Simulation summary

1. Cs₆Au₃ClF₂ (space group C2/m, No. 12): r2SCAN+rVV10 average Cs Bader charge 0.82 e, average Au Bader charge -0.76 e, average Cl Bader charge -0.84 e, average F Bader charge -0.89 e
2. PtN2 (space group Pa-3): DFT-r2SCAN stiffness coefficient c11 766 GPa, stiffness coefficient c12 98.2 GPa, stiffness coefficient c44 146 GPa
3. LiGdRhSb (space group F4̄3m, No. 216): DFT-r2SCAN antiferromagnetic-to-paramagnetic transition temperature 3.5 K, magnetic transition temperature from mean-field theory (MFT) 8.3 K, paramagnetic Curie–Weiss temperature -14 K, magnon band width 1.2 meV, maximum magnon velocity 0.68 km/s, slowest magnon speed 0.17 km/s
4. Tb₃CuSnSe₇ (space group P6₃, No. 173): r2SCAN shifted to the HSE06 gap (remark: 4f levels left out) computed excess of the optical onset over the energy gap 0.26 eV, E_onset (direct absorption, α = 10/μm) 2.73 eV, α_dir(589 nm) 0.20 per μm, ideal solar cell efficiency for a 0.5 μm thick absorber with direct absorption only 16.5 %